Compound  Symmetry  Case  measured  Theory  Remark  Result
B2 RuV  Pm-3m, #221  +1.5% uniaxial strain along [111]  unstrained RuV (CsCl type, Pm-3m): band gap = 0 eV (a metal, no gap)  optB88-vdW  -  computed band gap E_g 0.00 eV
AgIn2Sc3Se8  R3m, #160  -  -  DFT-HSE06  -  heat of formation -1.30 eV/atom
Rh2B  Pnnm  -  -  HSE12  -  mean density of states in a window of roughly ±0.2 eV centred on E_F 0.425 states/eV per atom
Mo3Ti  Cmcm, #63  -  -  DFT-HSE06  -  computed band gap E_g 0.00 eV
BaGaLiNi  R3m, #160  -  -  DFT-PBEsol  -  θ_D from the mean sound velocity 195.6 K
TaW5  Cmmm, #65  -2.4% uniaxial strain along [001]  -  DFT-HSE06  -  V/N 16.0 Å³/atom
Ti2AgPtGa2  P-6m2  -  -  SevenNet-l3i5 (machine-learned potential)  -  K_0 133 GPa
AuLa2Ni2  Immm, #71  -  -  DFT-r2SCAN  -  mean density of states in a window of roughly ±0.2 eV centred on E_F 0.777 states/eV per atom; Drude plasma energy ħω_p averaged over directions 3.630 eV; (ρλ)_avg over directions 15.82 10⁻¹⁶ Ω m²
LaNaOTe  P4/nmm, #129  on the lattice of LaNaOSe  -  DFT-r2SCAN  without LO-TO splitting  highest-frequency Γ mode without LO–TO splitting 460 cm^-1
RuNi3Ge2  P4mm  -  -  PET-OMat-S (machine-learned potential)  -  K_0 184 GPa
LaGeN2F  Cmcm  -2.4% uniaxial strain along [100]  -  DFT-PBEsol  -  V/N 15.1 Å³/atom
Ca2InO3F  P4/nmm  -  -  optB86b-vdW  -  harmonic average of the effective mass of holes over crystal directions 0.838 m_e